DFT-r2SCAN predicts that orthorhombic Ca2 Cu2 Rh1 (space group Immm) has a calcium electric field gradient (Vzz) of -2.17 ×10²¹ V/m², an electric field gradient asymmetry η at the calcium nucleus of 0.19, an abs(CQ) for Ca of 2.14 MHz, a highest ν_NQR(Ca) of 0.458 MHz, a rhodium electric field gradient (Vzz) of -5.35 ×10²¹ V/m² and an electric field gradient asymmetry η at the rhodium nucleus of 0.21.

DFT-r2SCAN gives monoclinic La1 Pt2 Sb2 (space group P21/m) a lanthanum electric field gradient (Vzz) of -3.87 ×10²¹ V/m², an electric field gradient asymmetry η at the lanthanum nucleus of 0.81, an abs(CQ) for La of 19.3 MHz and a highest ν_NQR(La) of 3.84 MHz.

DFT-r2SCAN gives AgGa5Se8 (space group C2) a silver electric field gradient (Vzz) of 1.57 ×10²¹ V/m² and an electric field gradient asymmetry η at the silver nucleus of 0.90.

r2SCAN+rVV10 gives trigonal Cd1 Cl6 K1 Sb1 (space group P312) an antimony electric field gradient (Vzz) of 0.58 ×10²¹ V/m², an electric field gradient asymmetry η at the antimony nucleus of 0.00, an abs(CQ) for Sb of 7.56 MHz, a highest ν_NQR(Sb) of 2.27 MHz, a chlorine electric field gradient (Vzz) of -8.98 ×10²¹ V/m² and an electric field gradient asymmetry η at the chlorine nucleus of 0.80.